Calculated properties

crystal; space group; system; method; remark; surface energy [J/m2]
tetragonal CrIr2Zn; P4/mmm; (110) facet, 5.8 Å film; PBEsol+SOC; doubtful; 2.89
rhombohedral Ca2AsI; R-3m; (11-20) facet, 4.3 Å film; AM05; doubtful: it includes the strain energy of another functional's geometry; 0.58